OFR2 run on Hf6NO (No. 143) (remark: doubtful: it includes the strain energy of another functional's geometry) finished: ΔEf = -1.27 eV/atom
DFT-PBEsol run on AlOCl, sheet finished: ionization potential = 7.84 eV
OFR2 run on NpBr4 (neptunium(IV) bromide) (No. 141) finished: net magnetic moment μ = 0.60 μ_B/atom
PET-OMAD-S (machine-learned potential) run on Ag3AuCd2O8 (No. 2), -3.6% biaxial strain parallel to (010) finished: mean atomic volume = 11.9 Å³/atom